DFT results

## amorphous InGaZnO₄ generated with a cooling rate of 3 K/ps, O atom (bonded to 2 In and 2 Zn; 3.35 Å from the defect) at an O vacancy (charge +2; the missing O was bonded to 1 Ga and 2 Zn; nearest metals Ga at 2.0 Å, Zn at 2.1 Å, Zn at 2.7 Å, Ga at 3.1 Å and Ga at 3.1 Å)
r²SCAN results
remark: not checked against measurements; a learned potential made the glass; the structure isn't a minimum in HSE06; includes a lasting rearrangement of the glass; without the cell's charged background, about 0.2 eV higher per unit of positive charge; with the core hole its sign may differ
initial-state O 1s binding-energy shift (relative to its element's mean in the defect-free film): 0.26 eV
initial-state O 1s binding-energy shift (relative to the same atom without the defect): -0.04 eV